Calculated properties

[r2SCAN ΔSCF on r2SCAN+rVV10 geometries] clean RuAl(110) surface, surface Ru atom (bonded to H, 6 Al and 4 Ru; 0.1 Å above the adsorbate-free surface's top heavy atom) beside reacted EtSH (split into C2H5S (on Ru) and H (on Ru)), θ = 1.00 nm⁻² (remark: its lab check passed, but had no case like this; other products may be lower): Ru 3d5/2 chemical shift referenced to the substrate's own Ru 3d5/2 line = -0.05 eV, ΔBE_initial(Ru 3d5/2) vs. substrate peak = 0.04 eV, core-hole screening contribution to the Ru 3d5/2 BE shift relative to the substrate signal = -0.09 eV